actinium fluoride (P63/mmc); r2SCAN; density: 7.78 g cm⁻³; decomposition energy ΔE_d (compound minus competing phases): 12 meV atom⁻¹; cohesive energy: 6.11 eV per atom [observed: AcF3 (P-3c1): density 7.88 g/cm³ (printed as specific gravity)]
CeCoNi4 (Cmmm); r2SCAN; theoretical bandgap: 0.00 eV
Be4SiN4 (P-43m); r2SCAN; net spin moment: 0.00 μB/atom
CsAgMgI4 (I222); r2SCAN; heat of formation: -1.14 eV per atom
magnesium thioaluminate (Pmn21); r2SCAN; density: 2.22 g cm⁻³; decomposition energy ΔE_d (compound minus competing phases): 18 meV atom⁻¹; cohesive energy: 4.34 eV per atom
BaGa2Se4 (I422); r2SCAN; net spin moment: 0.00 μB/atom
BaHgO2 (R-3m); r2SCAN+rVV10; density: 6.57 g cm⁻³; decomposition energy ΔE_d (compound minus competing phases): -127 meV atom⁻¹; cohesive energy: 3.96 eV per atom
Sr3GeO4(O2) (P-42m); HSE06; theoretical direct band gap: 3.98 eV; density: 4.44 g cm⁻³; decomposition energy ΔE_d (compound minus competing phases): 168 meV atom⁻¹